DFT results

amorphous Si₀.₄₂₈₆N₀.₅₇₁₄, calcium at an interstitial site (Caᵢ), EF = 0 at the VBM, Ca reference state: fcc crystal, averaged over sites by r2SCAN (remark: the same calculation in HSE06 failed its lab check in oxides; a learned potential made the glass) -> E_form for charge state 0 -0.36 eV
amorphous WO3, interstitial Cu, mean over sites, Fermi level at the valence band's top, against fcc Cu by r2SCAN (remark: the same calculation in HSE06 failed its lab check; a learned potential made the glass) -> E_form for charge state +3 -4.19 eV
amorphous Al3O3N, N vacancy, mean over sites, Fermi level at the valence band's top, against N2 molecules by HSE06 (remark: this method failed its lab check in oxides; a learned potential made the glass) -> E_form for charge state +3 -4.98 eV
amorphous Hf₁₈.₁₈La₁₈.₁₈O₆₃.₆₄, chlorine at an interstitial site (Clᵢ), site-averaged, electron reservoir at the VBM and atomic reservoir of Cl₂ molecules by r2SCAN (remark: the same calculation in HSE06 failed its lab check; a learned potential made the glass) -> E_form for charge state 0 0.74 eV, E_form for charge state -1 0.99 eV
amorphous Hf₃₃.₃₃O₆₆.₆₇, silver at an interstitial site (Agᵢ), EF = 0 at the VBM, Ag reference state: fcc crystal, averaged over sites by r2SCAN (remark: the same calculation in HSE06 failed its lab check; a learned potential made the glass) -> E_form for charge state +3 -1.74 eV